Calculated properties

| formula | case | theory | remark | result |
|---|---|---|---|---|
| amorphous Ga-Zn oxide (Ga:Zn = 1:2) | Zn atom (bonded to 4 O; 2.65 Å from the defect) at interstitial H (charge -1; as a hydroxyl; nearest metals Zn at 2.2 Å, Zn at 2.4 Å, Zn at 2.5 Å, Zn at 2.6 Å and Zn at 2.7 Å) | r2SCAN | such values missed their lab check; a learned potential made the glass; metals trap two of the electrons, and in HSE06 such forms are almost never as stable as charge +1; includes a lasting rearrangement of the glass | quadrupole coupling C_Q of ⁶⁷Zn 17.7 MHz; field-gradient asymmetry η 0.83 |
| amorphous Ga-Zn oxide (Ga:Zn = 1:5) | Zn atom (with a share of the trapped electrons; neighbours O at 1.99, 2.03 and 2.13 Å; nearest metal Ga at 2.47 Å; 2.48 Å from the defect) at interstitial H (charge -1; as a hydroxyl; nearest metals Zn at 2.4 Å, Ga at 2.4 Å, Zn at 2.5 Å, Zn at 2.7 Å and Zn at 2.7 Å) | LAK on r2SCAN geometries | such values missed their lab check; a learned potential made the glass; metals trap two of the electrons, and in HSE06 such forms are almost never as stable as charge +1; includes a lasting rearrangement of the glass | quadrupole coupling C_Q of ⁶⁷Zn -22.5 MHz; field-gradient asymmetry η 0.51 |
| amorphous In-Ga-Zn oxide (In:Ga:Zn = 2:1:3) | Zn atom (bonded to 4 O; 3.09 Å from the defect) at two interstitial H from a split H2 (charge 0; as one H on metal and a hydroxyl; the metals nearest to either H are Zn at 1.7 Å, Zn at 1.8 Å, Zn at 2.2 Å, In at 2.6 Å and In at 2.8 Å) | LAK on r2SCAN geometries | such values missed their lab check; a learned potential made the glass | quadrupole coupling C_Q of ⁶⁷Zn -19.8 MHz |
| amorphous multicomponent oxide with In, Ga and Zn cations in a mole ratio of 1:3:6 | Zn atom (neighbours O at 1.93, 2.03 and 2.32 Å; H at 1.62 Å; nearest metal Zn at 2.79 Å; 1.62 Å from the defect) at interstitial H (charge -1; as H on metal; nearest metals Zn at 1.6 Å, Zn at 1.8 Å, Ga at 2.5 Å, Zn at 3.1 Å and Zn at 3.3 Å) | LAK on r2SCAN geometries | such values missed their lab check; a learned potential made the glass; usually not the lowest form at this charge | quadrupole coupling C_Q of ⁶⁷Zn 32.1 MHz; field-gradient asymmetry η 0.67 |